The reaction Mo(NtBu)2(NMe2)2 → Mo(NtBu)2(NMe2)* + NMe2* (Mo(NtBu)2(NMe2)2 = bis(tert-butylimido)bis(dimethylamido)molybdenum) at a full inhibitor layer of 3-hexyne (bound by hexyne → C6H9* + ½ H2; 3.3 per nm²), less one molecule per cell, on bare Mo(110) slab (1.54 nm² cell, gas at 10 Pa) was studied in transition-state theory on optB88-vdW//r2SCAN+rVV10 (remark: not checked against measurements; a product has no bond to the surface, and might desorb; from a constrained structure, not a true saddle; with estimated vibrations), where its log10 of the reverse rate constant in s⁻¹ at 250 °C equals -10.1.
An O atom (in a molecule with no bond to the surface; bonded to C; accepting 2 H bonds from O) of intact adsorbed acetylacetone (enol) on a-SiO2 (4.1 OH/nm²) (coverage 0.69 per nm²) was studied in PBEsol ΔSCF on r2SCAN+rVV10 geometries (remark: its lab check passed, but had no case like this; one small patch, and a learned potential made the glass; the surface is metastable, as it has a lower form), where its EB(O 1s) (adsorbate-free surface E_vac = 0, calibrated to one experimental line) equals 537.69 eV and its O 1s core-level shift with respect to the substrate line equals -0.47 eV.
Within scalar-relativistic r2SCAN, an isolated pair of neutral Tc and I atoms (lowest electronic state found, spin-unrestricted) is found to have a ⟨S²⟩ at 1.4 Å of 0.00, a ⟨S²⟩ at 1.5 Å of 2.01, a ⟨S²⟩ at 1.6 Å of 2.01, a ⟨S²⟩ at 1.8 Å of 6.03, a ⟨S²⟩ at 2 Å of 6.04 and a ⟨S²⟩ at 2.2 Å of 6.03.
Hf-Si divacancy in Hf2Si (I4/mcm) was studied in PBEsol + transition-state theory with r2SCAN vibrations (remark: the same calculation in r2SCAN missed its lab check on diffusion in compounds; a lower path may exist), where its log10 of the defect diffusivity in the basal plane in cm²/s at 300 °C equals -15.8.
a freestanding ZrO2 membrane with (111) faces and 5 cation layers, derived from the monoclinic P21/c polymorph (with 4 × (O replaced by 2 F) on each face per 49 Å² cell) was studied in r2SCAN+rVV10 (remark: not checked against measurements), where its surface stress σs parallel to the 7.33 Å side of the cell (+ tensile, − compressive) equals -0.09 N/m, its surface stress σs perpendicular to the 7.33 Å cell vector (negative if compressive) equals 1.67 N/m and its surface shear stress magnitude along the 7.33 Å cell vector equals 0.83 N/m.
CH3CH on the Sc/Si-terminated ScSi(010) surface (c < a < b setting) was studied in rev-vdW-DF2 (remark: this method missed its lab check), where its formation energy relative to CH4(g) and H2(g) equals 1.92 eV.
The reaction O-H* + HfCp(NMe2)3 → O-Hf(C5H5)(NMe2)2* + HNMe2 (HfCp(NMe2)3 = (cyclopentadienyl)tris(dimethylamido)hafnium) at a full inhibitor layer of butanoic acid (bound by nPrCOOH + OH* → C4H7O2* + H2O; 5.0 per nm²) on a-HfO2 (6.7 OH/nm²) (1.19 nm² cell) was studied in ωB97M-V//r2SCAN+rVV10 (remark: not checked against measurements; from a constrained structure, not a true saddle; one patch of a glass that a learned potential made), where its transition-state energy referenced to the reactants at infinite separation equals 7.63 eV, its Ea from the adsorbed state equals 8.61 eV and its increase in TS energy caused by the inhibitor, relative to the uninhibited surface, each at its best site equals 9.44 eV.
Within r²SCAN, an O atom (bonded to 1 Ga and 3 Zn; 3.15 Å from the defect) at interstitial H (charge -1; as a hydroxyl; nearest metals Ga at 2.5 Å, In at 2.8 Å, Zn at 2.8 Å, Zn at 3.2 Å and Ga at 3.3 Å) in a-In–Ga–Zn–O with cation ratio In:Ga:Zn = 3:1:2 (remark: not checked against measurements; a learned potential made the glass; it may ionize in a larger cell; metals trap two of the electrons, and in HSE06 such forms are almost never as stable as charge +1; without the cell's charged background, about 0.2 eV higher per unit of positive charge; with the core hole its sign may differ) is found to have an initial-state contribution to the O 1s binding energy shift from the average over O atoms in the defect-free film of 0.53 eV and an O 1s binding energy shift in the initial-state approximation, relative to the same atom without the defect of 0.00 eV.
a V_O+2H complex in a-InGaZnO (In:Ga:Zn = 5:1:6) (7 sampled sites that can trap electrons, Fermi level at the conduction band minimum) was studied in HSE (remark: a learned potential made the glass; not checked against measurements), where its percentage of sites whose stable charge state is +2 equals 100 %.
the gas-phase ion-pair formation e⁻ + CHF2CN → CF2CN⁺ + H⁻ + e⁻ (parent molecule: difluoroacetonitrile) was studied in B2GP-PLYP-D3(BJ)//ωB97X-D3(BJ) (remark: not checked against measurements), where its reaction threshold energy from thermochemistry at 0 K equals 12.98 eV.
Within r2SCAN+rVV10, Be-doped m-ZrO2 (P21/c), 9.38 cat% Be, with 4.69% compensating O vacancies (stress-free, one quasi-random Zr29Be3O61 cell) is found to have an average Z*_Born(Be) of 2.03 e, an average Z*_Born(Zr) of 5.19 e and an average Z*_Born(O) of -2.57 e.
Within HSE06 ΔSCF on r2SCAN geometries, an O atom (neighbours Zn at 1.84 Å (which has 4 O), Ga at 1.92 Å (4 O), In at 2.08 Å (5 O); 3.6 Å from the defect) at interstitial H (charge -1; as H on metal; nearest metals Ga at 1.7 Å, In at 2.0 Å, In at 2.4 Å, In at 3.2 Å and Ga at 3.4 Å) in low-density a-InGaZnO4 model with ρ = 4.75 g·cm⁻³ (remark: not checked against measurements; a learned potential made the glass; usually not the lowest form at this charge; without the cell's charged background, about 0.2 eV higher per unit of positive charge) is found to have a ΔBE(O 1s) relative to the O mean in the defect-free film of -0.48 eV.
the gas-phase ion-pair process e + CF3SF5 → SF4CF3⁺ + F⁻ + e with the cation as an ion–neutral complex (parent molecule: trifluoromethylsulfur pentafluoride) was studied in B2GP-PLYP-D3(BJ)//ωB97X-D3(BJ) (remark: not checked against measurements), where its reaction threshold energy from thermochemistry at 0 K equals 7.50 eV.
Within r2SCAN on PBEsol geometries, site-exchange disorder in Al5W (P6_322) (long-range order parameter -0.01, where 1 is ordered and 0 random) (remark: a cell changed shape, which a film might not allow) is found to have a density of states at the Fermi level of 0.41 states/(eV atom) and a total energy per atom referenced to the perfect lattice of 0.168 eV atom⁻¹.
HCOOH adsorbed on the Ru(0001) surface was studied in detailed balance with unit sticking on r2SCAN+rVV10//rev-vdW-DF2 (remark: the same calculation in rev-vdW-DF2 missed its lab check on binding energies), where its log10(kd/s⁻¹) for desorption at 200 °C equals 6.1, its log10(kd/s⁻¹) for desorption at 300 °C equals 7.8 and its log10(kd/s⁻¹) for desorption at 400 °C equals 9.0.
Within ωB97M-V//ωB97X-D3(BJ), gaseous MoI4 (name: molybdenum tetraiodide) is found to have a multiplicity of the electronic ground state of 3.
monoclinic (P21/c) Hf0.5Zr0.5O2 with Sn on 6.25% of the cation sites (clamped to the polar phase's (001) plane at 0% biaxial strain, in its own lowest orientation, one quasi-random Hf15Zr15Sn2O64 cell) was studied in r2SCAN+rVV10 (remark: not checked against measurements), where its mean static dielectric constant at fixed strain equals 18.4, its clamped out-of-plane static dielectric constant with the long axis normal to the film and the 2-fold axis in-plane equals 15.4, its ε∞ (mean) equals 4.75, its lowest principal low-frequency permittivity at constant strain, electronic plus ionic equals 15.1, its second-largest principal static permittivity at constant strain equals 19.6 and its ε_max^S (static, largest principal value) equals 20.4.
the gas-phase dissociation In(NMe2)2 → In(NMe2) + NMe2 was studied in r2SCAN-D4//ωB97X-D3(BJ) (remark: not checked against measurements), where its BDE(0 K) equals 0.66 eV.
An O atom (bonded to 3 In; 3.49 Å from the defect) at interstitial H (charge -1; as H on metal; nearest metals In at 1.9 Å, In at 2.1 Å, In at 2.9 Å, In at 3.2 Å and In at 3.7 Å) in amorphous In-Ga-Zn oxide (In:Ga:Zn = 3:1:1) was studied in r²SCAN (remark: such values missed their lab check; a learned potential made the glass; usually not the lowest form at this charge; includes a lasting rearrangement of the glass), where its ¹⁷O quadrupole coupling constant (C_Q) equals 4.80 MHz and its η (EFG) equals 0.28.
Within LAK on r2SCAN geometries, an In atom (neighbours O at 2.11, 2.17, 2.23, 2.26, 2.38 and 2.61 Å; H at 1.86 Å; nearest metal Ga at 3.00 Å; 1.86 Å from the defect) at an O vacancy holding one H (charge -1; as H on metal; the missing O was bonded to 2 In and 1 Ga; nearest metals In at 1.4 Å, In at 1.9 Å, Ga at 2.2 Å, In at 3.4 Å and In at 3.4 Å) in amorphous In-Ga-O with In:Ga = 2:1 (remark: such values missed their lab check, which had only other elements; a learned potential made the glass; metals trap two of the electrons, and in HSE06 such forms are almost never as stable as charge +1) is found to have an indium-115 quadrupolar coupling C_Q of 238 MHz and a η (EFG) of 0.76.
Within ωB97M-V/SMD//B3LYP-D4, the fourth intermediate in the aqueous oxidation of the Si-H bond of SiHF2-H by HO2⁻ (3 further explicit waters, etchant at 1 mol/L, multistep oxidation; at this point: adduct) is found to have a Wiberg bond order between the central Si and the leaving H of 0.83, an intrinsic atomic orbital partial charge on the central silicon atom of 1.45 e, a charge of the departing H atom in the intrinsic atomic orbital basis of -0.24 e and a WBI of the newly formed Si–O bond of 0.53.
CF2 adsorbed on Si(111) with monolayer CH3 termination of the top Si atoms (coverage 0.87 per nm², reacted: C2H3F2 (with CH3 from the surface, on Si)) was studied in RPBE-D3//r2SCAN+rVV10 (remark: not checked against measurements; other products may be lower), where its energy of reactive adsorption from the gas phase, negative for exothermic adsorption equals -1.70 eV.
Within DD-RSH-CAM, La at the Zr position in Pb2ZrTiO6 (R3m) (remark: this charge state isn't settled) is found to have a minimum La–O interatomic distance in charge state +3 of 2.23 angstrom, a La displacement from the ideal lattice site, charge state +3 of 0.24 angstrom, a minimum La–O interatomic distance in charge state -1 of 2.23 angstrom and a La displacement from the ideal lattice site, charge state -1 of 0.08 angstrom.
Within scalar-relativistic MP2, an isolated neutral C–Os atom pair (lowest electronic state found, classical scattering by the repulsive part of the potential, by centre-of-mass energy) (remark: not checked against measurements) is found to have a cross section for momentum transfer at an energy of 100 eV of 2.53 Å².